{"formula": "TeAsI", "sg": "Cm, No. 8", "case": "Pm order with 50% unlike pairs", "xc": "MS1", "remark": "doubtful: it includes the strain energy of another functional's geometry", "relative energy E_rel (reference: P21/m ordering) [meV atom⁻¹]": 10.02}
{"formula": "HgCoS2", "sg": "P6_3/mmc, No. 194", "xc": "DFT-PBEsol", "calculated band gap [eV]": 0.00}
{"formula": "Zr3TiBi4", "sg": "P3m1", "xc": "DFT-r2SCAN", "C33 [GPa]": 122.0, "C44 [GPa]": 79.29, "isotropic Poisson ratio (VRH)": 0.302, "isotropic aggregate V_P [km s⁻¹]": 3.864, "polycrystalline shear wave velocity [km s⁻¹]": 2.058, "Debye temperature from elastic wave velocities [K]": 231.1}
{"formula": "C3HClTe3", "sg": "P2_1/c, No. 14", "case": "at 6 GPa", "xc": "DFT (LDA)", "m_e* [m_e]": 0.69}
{"formula": "Sc2FeRu3C2P2", "sg": "Cm, No. 8", "xc": "PBEsol+DMFT", "long-time d-shell moment in the paramagnet (maximum over sites) [μB]": 0.185, "largest unscreened (instantaneous) d-shell local moment [μB]": 1.712, "quasiparticle mass renormalisation": 1.154}
{"formula": "Y2AlCo3", "sg": "R-3m, No. 166", "xc": "DFT (LDA)", "volume per atom [Å³ per atom]": 14.9}
{"formula": "SrRuSn3", "sg": "I4mm, No. 107", "xc": "DFT-r2SCAN", "volume per atom [Å³ per atom]": 26.0}
{"formula": "KLiSeO4", "sg": "Imm2, No. 44", "case": "F-43m order", "xc": "DFT-PBEsol", "volume per atom [Å³ per atom]": 18.7}
{"formula": "Sr2AgAuBi2", "sg": "P-4m2", "case": "-1% uniaxial strain along [100]", "xc": "DFT (LDA)", "density of states within about 0.2 eV of the Fermi energy [states/eV per atom]": 0.106}
{"formula": "Fe2Cr3O8", "sg": "R3m, No. 160", "xc": "LDA+U", "density of states within about 0.4 eV of the Fermi energy [states/eV per atom]": 0.225, "DOS spin polarization near E_F [%]": 99.92, "largest local magnetic moment (spin contribution) [μB]": 4.034}
{"formula": "Mn2CuNiSe4", "sg": "P-42m", "xc": "DFT-r2SCAN", "remark": "doubtful", "ΔE_f [eV per atom]": -0.55}
{"formula": "RbCl2", "sg": "I4/mmm", "case": "+1.5% biaxial strain in the (110) plane", "xc": "DFT-r2SCAN", "m_h* (harmonic average over directions) [m_e]": 1.335, "E_strain [meV atom⁻¹]": 1.160, "half-trace of the in-plane stress tensor (compression negative) [GPa]": 0.337}
{"formula": "InNi8CuSn2", "sg": "P3m1", "xc": "DFT-r2SCAN", "density of states within about 0.4 eV of the Fermi energy [states/eV per atom]": 0.806}
{"formula": "Na2BaSiSe4", "sg": "I-42m, No. 121", "xc": "DFT-PBEsol", "m_h* (harmonic average over directions) [m_e]": 0.968, "C11 [GPa]": 58.74, "C12 [GPa]": 17.72, "C13 [GPa]": 17.79, "C33 [GPa]": 46.09}
{"formula": "Pd3InSn2", "sg": "P6/mmm, No. 191", "xc": "DFT-PBEsol", "C33 [GPa]": 215.6, "C44 [GPa]": 38.49, "isotropic Poisson ratio (VRH)": 0.332, "isotropic aggregate V_P [km s⁻¹]": 4.408, "polycrystalline shear wave velocity [km s⁻¹]": 2.213, "Debye temperature from elastic wave velocities [K]": 272.1}
{"formula": "Fe2NiZnC", "sg": "P4/mmm, No. 123", "case": "on the lattice of Fe2NiZnN", "xc": "PBEsol+SOC", "calculated band gap [eV]": 0.00}